First-principles data

According to HSE06 on r²SCAN geometries, C_Si at the C core of the basal 90° Shockley partial in carborundum (P63mc) (4H polytype, Burgers vector 1/3⟨1-100⟩, line along ⟨11-20⟩, glide plane (0001), core structure: glide set, with the double-period reconstruction, one defect per 12.3 Å of line) (remark: the same calculation in r2SCAN missed its lab check in Si) has a dislocation binding energy for a Fermi level 0.49 eV above the valence band maximum, positive if attractive of 1.03 eV and a dislocation binding energy for a Fermi level 2.91 eV above the valence band maximum, positive if attractive of 1.03 eV.